With DFT-r2SCAN, we obtain for K3Sc3SeS2Te3 (Cm) a heat of formation of -1.7 eV per atom. With DFT-PBEsol, we obtain for monoclinic ordered ZnSiP0.5As1.5 (C2) a heat of formation of -0.2 eV per atom.